First-principles data

When a Cu_i center in cubic BAs (#216) (charge +1) is calculated with HSE06 hybrid DFT, the distance between Cu and its 4 nearest B neighbours is 2.13 Å, the k_stretch(Cu–B) for the 4 nearest B atoms is 4.2 eV/Å², the distance between Cu and its 6 nearest As neighbours is 2.47 Å and the k_stretch(Cu–As) for the 6 nearest As atoms is 3.9 eV/Å².